Computed values

compound; space group; functional; result; lab value
Sb2SiO5; #36; HSE06; theoretical minimum direct band gap 4.37 eV; -
GaSe; P-3m1; HSE06; "theoretical minimum direct band gap 1.63 eV; theoretical Eg (with SOC) 1.60 eV"; "GaSe (mixed γ-ε): smallest direct gap 2.13 eV (single crystal, 1.5 K, at zone centre, mixed γ-ε stacking, exciton series fit); GaSe (phase not stated): band gap 2.05 eV (298 K)"
Sc2TeSe2; #166; r²SCAN+rVV10; theoretical minimum direct band gap 1.73 eV; -
SnHf2CaS6; #12; HSE06; theoretical minimum direct band gap 2.18 eV; -
Ag2HfO3; P63/mcm; HSE06; "theoretical minimum direct band gap 2.69 eV; theoretical Eg (with SOC) 2.61 eV"; -
Sr3VO4N; P21/c; HSE06; theoretical minimum direct band gap 4.24 eV; -
Sn2Cs2O3; #199; HSE06; "theoretical minimum direct band gap 2.22 eV; theoretical Eg (with SOC) 2.12 eV"; -
AlGaGeO5; #14; r²SCAN; theoretical minimum direct band gap 3.51 eV; -